DFT results

LDA predicts that YIr4In (space group F-43m) (on the lattice of YNi4In) has a mean density of states in a window of roughly ±0.2 eV centred on EF of 0.697 states/eV per atom.
r²SCAN gives ZrTiAg (space group P4/nmm) a mean density of states in a window of roughly ±0.2 eV centred on EF of 0.617 states/eV per atom, an isotropically averaged Drude plasma energy of 3.534 eV, an intraband plasma energy for polarisation parallel to the basal plane of 3.593 eV, a c-axis unscreened plasma energy of 3.414 eV, a bulk resistivity × MFP, directional mean of 16.45 10⁻¹⁶ Ω m² and a resistivity–mean free path product in the basal plane of 15.58 10⁻¹⁶ Ω m².
PBEsol+SOC predicts that Cr2InGaO6 (space group Pm) (on the lattice of Mo2InGaO6) has a mean density of states in a window of roughly ±0.2 eV centred on EF of 0.328 states/eV per atom, a largest single-site spin moment (m_max) of 2.915 Bohr magnetons and a largest single-atom μ_orb (magnitude) of 0.042 Bohr magnetons.
TPSS predicts that L10 PtPd has a mean density of states in a window of roughly ±0.2 eV centred on EF of 1.864 states/eV per atom, a mean Fermi velocity ⟨vF⟩ of 3.260 10⁵ m/s, an isotropically averaged Drude plasma energy of 7.590 eV, an intraband plasma energy for polarisation parallel to the basal plane of 7.707 eV, a c-axis unscreened plasma energy of 7.350 eV and a bulk resistivity × MFP, directional mean of 4.257 10⁻¹⁶ Ω m².
PBEsol predicts that intermetallic AuSn (space group P2_1/m) has a mean density of states in a window of roughly ±0.2 eV centred on EF of 0.419 states/eV per atom, a mean Fermi velocity ⟨vF⟩ of 9.656 10⁵ m/s, an isotropically averaged Drude plasma energy of 8.178 eV and a bulk resistivity × MFP, directional mean of 8.894 10⁻¹⁶ Ω m².
rVV10 predicts that TaTi2Mo3Al2 (space group C2) has a mean density of states in a window of roughly ±0.2 eV centred on EF of 1.157 states/eV per atom.
mBEEF gives intermetallic VAu3 (space group P4/mmm) (remark: not the ground state; doubtful) a mean density of states in a window of roughly ±0.2 eV centred on EF of 0.797 states/eV per atom and a mean Fermi velocity ⟨vF⟩ of 4.197 10⁵ m/s.
HSE06 gives intermetallic MnNiIrPt (space group Pmmm) (at the lattice parameters of VNiIrPt) a mean density of states in a window of roughly ±0.2 eV centred on EF of 0.529 states/eV per atom, a spin polarization near the Fermi level of 4.72 % and a largest single-site spin moment (m_max) of 4.125 Bohr magnetons.
LDA predicts that intermetallic Ti4WNi3 (space group P4/mmm) has a mean density of states in a window of roughly ±0.2 eV centred on EF of 1.182 states/eV per atom.
rVV10 gives VPt2S5Se (space group P3m1) a mean density of states in a window of roughly ±0.2 eV centred on EF of 0.277 states/eV per atom, a spin polarization near the Fermi level of 73.84 %, a G_VRH of 26.16 GPa, a Hill Young's modulus EH of 66.22 GPa, a C11 of 148.0 GPa and a C12 of 54.42 GPa.
rSCAN predicts that HfAu5Al (space group P4/mmm) has a mean density of states in a window of roughly ±0.2 eV centred on EF of 0.465 states/eV per atom.
PBEsol predicts that NiAs-type scandium monotelluride has a mean density of states in a window of roughly ±0.2 eV centred on EF of 0.800 states/eV per atom, a mean Fermi velocity ⟨vF⟩ of 3.101 10⁵ m/s, a G_VRH of 35.72 GPa, a Hill Young's modulus EH of 91.62 GPa, a C11 of 97.55 GPa and a C12 of 39.06 GPa.